DFT results

RPBE//rev-vdW-DF2 gives the reaction SiFCH3* → CH3* + SiF* on Ni/Si-terminated NiSi(111) an activation barrier from the adsorbed reactant of 1.16 eV.

RPBE//rev-vdW-DF2 predicts that the reaction CO* → C* + O* on Si-terminated hexagonal MoSi2(10-11) has an activation barrier from the adsorbed reactant of 1.46 eV and an energy of the transition state relative to the gas-phase reactant of 0.50 eV.

r²SCAN+rVV10//rev-vdW-DF2 predicts that the dissociation of adsorbed CH2C(CH)NH2 into adsorbed CH2C(C)NH2 and H on Mo/N-terminated β-Mo2N(001) (remark: the same calculation in rev-vdW-DF2 missed its lab check; the program warned about an electronic state) has an activation barrier from the adsorbed reactant of 0.33 eV.

r²SCAN+rVV10//rev-vdW-DF2 gives the reaction CC(O)O* → CO2* + C* on Ir(111) (remark: the same calculation in rev-vdW-DF2 missed its lab check) an activation barrier from the adsorbed reactant of 0.52 eV.

optB88-vdW//rev-vdW-DF2 gives the reaction CH2NH* → CH2N* + H* on Si-terminated C54-TiSi2(111) (remark: the same calculation in rev-vdW-DF2 missed its lab check) an activation barrier from the adsorbed reactant of 1.30 eV and an energy of the transition state relative to the gas-phase reactant of -0.41 eV.

rev-vdW-DF2 predicts that the reaction cyclo[CH2CH2CH2CHCHCH]* → chd* + H* on Si-terminated Mo3Si(110) (chd: 1,3-cyclohexadiene) (remark: this method missed its lab check) has an activation barrier from the adsorbed reactant of 1.07 eV.

optB88-vdW//rev-vdW-DF2 gives the reaction Al(Me-amd)(CH3)2* → Al(Me-amd)(CH3)* + CH3* on Al-terminated RuAl(100) (Me-amd: N,N'-dimethylacetamidinate) (remark: the same calculation in rev-vdW-DF2 missed its lab check) an activation barrier from the adsorbed reactant of 0.93 eV and an energy of the transition state relative to the gas-phase reactant of -1.01 eV.

optB88-vdW//rev-vdW-DF2 gives the reaction CO2* → CO* + O* on Mo(111) (remark: the same calculation in rev-vdW-DF2 missed its lab check) an activation barrier from the adsorbed reactant of 0.66 eV and an energy of the transition state relative to the gas-phase reactant of -1.37 eV.

RPBE//rev-vdW-DF2 predicts that *CH3CH2CH3 → *CH3CH2CH2 + *H over Ru(10-15) (remark: the reactant is unbound in this method, so this means little) has an activation barrier from the adsorbed reactant of 0.72 eV.

RPBE//rev-vdW-DF2 gives RhO(CHD)(ad) → RhO(ad) + CHD(ad) on rhodium (211) (chd: 1,3-cyclohexadiene) (remark: the barrier may be too low, as DFT didn't follow the whole path) an activation barrier from the adsorbed reactant of 0.14 eV.

r²SCAN+rVV10//rev-vdW-DF2 predicts that the surface step cyclo[CH(SiI2)CHCHCHCH]* → (Cp)* + SiI2* on the Ru/Si-terminated CsCl-type RuSi(110) surface (remark: the same calculation in rev-vdW-DF2 missed its lab check) has an activation barrier from the adsorbed reactant of 1.02 eV.

optB88-vdW//rev-vdW-DF2 predicts that breakdown of Co(PF3)3 already adsorbed on Al/Co-terminated CoAl(110) into Co(PF3)2* and PF3* (remark: the same calculation in rev-vdW-DF2 missed its lab check; the program warned about an electronic state; the barrier may be far too high, as the path may not begin at the reactant's lowest pose; only an estimate, as no saddle converged) has an activation barrier from the adsorbed reactant of 0.38 eV.